Computed values

F on O's site in rutile TiO2 (P42/mnm) (charge 0, spin 1/2, about Cs symmetry, nucleus: O with 3 Ti at 1.88 to 1.98 Å, 1.98 Å from the atom with the most spin) was studied in PBEsol on HSE06 geometries (remark: the sign means little, as η is near 1), where its ¹⁷O C_Q equals 0.90 MHz.
Within r2SCAN on HSE06 geometries, Sb on Hf's site in HfZrO4 (Pc) (polar orthorhombic phase, Hf and Zr in alternate (001) planes, charge -2, spin 1/2, about C1 symmetry, nucleus: O with 2 Zr at 2.11 to 2.16 Å, 1 Hf at 2.19 Å and 1 Sb at 2.36 Å, 5.43 Å from the atom with the most spin) (remark: this charge is never the stable one; a lower, rearranged state exists) is found to have a ¹⁷O C_Q of -0.77 MHz and an atomic spin population (Voronoi partitioning) of 0.007 electrons.
Ti on Hf's site next to a vacancy of O in monoclinic HfO2 (P21/c) (charge -1, spin 1/2, on the O site with 3 Hf at a mean 2.08 Å, about C1 symmetry, nucleus: O with 2 Hf at 2.02 to 2.03 Å and 1 Ti at 2.06 Å, 2.06 Å from the atom with the most spin) was studied in r2SCAN on HSE06 geometries, where its ¹⁷O C_Q equals 0.63 MHz and its atomic spin population (Voronoi partitioning) equals 0.006 electrons.
As substituting for Si in α-quartz silica (No. 154) (charge 0, spin 1/2, about C2 symmetry, nucleus: O with 1 Si at 1.63 Å and 1 As at 1.74 Å, 1.74 Å from the atom with the most spin, mean of 2 alike) was studied in r2SCAN on HSE06 geometries (remark: this charge is never the stable one), where its ¹⁷O C_Q equals -7.67 MHz and its atomic spin population (Voronoi partitioning) equals 0.040 electrons.